First-principles data

- WMoS2Te2 (P3m1, no. 156): LAK (remark: doubtful: it includes the strain energy of another functional's geometry) energy of formation -0.4 eV/atom
- hafnium titanate (I-4m2, no. 119): PBEsol volume 13 Å³/atom
- TaVS5 (I4mm, no. 107), at 0.5 GPa: MACE-MPA-0 (machine-learned potential) volume 32 Å³/atom
- EuZn2CSe (P3m1, no. 156), -3% biaxial strain in the (0001) plane, other dimensions held: PBE net moment 1.4 μB/atom
- In3Sb (Pmm2, no. 25): LDA density of states within about 0.2 eV of the Fermi level 0.462 states/eV per atom, mean Fermi velocity 7.734 10⁵ m/s
- Ta2Si4C5Ge (P3m1, no. 156): PBEsol density of states within about 0.4 eV of the Fermi level 0.282 states/eV per atom
- rock salt zirconium mononitride (Fm-3m, no. 225): PBE bulk modulus 250 GPa; vs observed: bulk modulus = 248 GPa
- Mn2Al2PbSn (P4mm, no. 99): MS2 net moment 0.6 μB/atom
- γ-pentatantalum trisilicide: MACE-MPA-0 (machine-learned potential) energy of formation -0.5 eV/atom; vs observed: Ta5Si3 (I4/mcm): formation enthalpy = -335 kJ/mol (298 K)
- Y3In2Al2GaN8 (Cm), +2.4% uniaxial strain along [100], other dimensions held: PBEsol hole mass (harmonic mean over directions) 1.225 m_e, energy relative to the unstrained cell 6.652 meV/atom, uniaxial stress, positive in tension 7.274 GPa
- LaZn5 (P6/mmm, no. 191): PBEsol resistivity times mean free path, ρλ (along c) 12.62 10⁻¹⁶ Ω m²
- PtAgCu4 (Pm), +1% biaxial strain in the (001) plane: PBEsol density of states within about 0.2 eV of the Fermi level 0.290 states/eV per atom, energy relative to the unstrained cell 2.169 meV/atom, mean in-plane stress, positive in tension 2.933 GPa